Simulation summary

Ca$_{2}$BeZn$_{3}$P$_{4}$ (calcium beryllium zinc phosphide) (P2$_{1}$/m), (001) slab | DFT-r2SCAN | IP 4.69 eV
Ta$_{5}$Au$_{6}$C$_{4}$ (tantalum gold carbide) (P$\bar{3}$m1), (0001) slab | DFT-r2SCAN | WF 5.01 eV
CuMn2O4 (P4122) | r²SCAN+U | formation enthalpy -1.65 eV atom⁻¹
Ta$_{8}$C$_{6}$N$_{3}$ (P$\bar{3}$1m) | DFT-r2SCAN | formation enthalpy -0.82 eV atom⁻¹